compound  symmetry  system  functional  (S²σ/τ)_max at room temperature [×10¹⁰ W/(m K² s)]  (S²σ/τ)_max at T = 600 K [×10¹⁰ W/(m K² s)]  (S²σ/τ)_max at T = 900 K [×10¹⁰ W/(m K² s)]
RbCd(CO$_3$)F  P$\bar{6}$c2, No. 188  electrons  r²SCAN+SOC  3.1  8.7  17